Computed values

Compound & Symmetry & Method & Formation energy [eV per atom] \\
\hline
hexagonal ZrCo6Si4 & P-6m2 & DFT-r2SCAN & -0.52 \\
triclinic Tl2HgTcCl8 & P-1 & r²SCAN+rVV10 & -1.10 \\
tetragonal ThZnGe2 & I4/mmm & DFT-r2SCAN & -0.56 \\
triclinic CaFe(NO)(CN)5·4H2O & P-1 & r²SCAN+rVV10 & -0.54 \\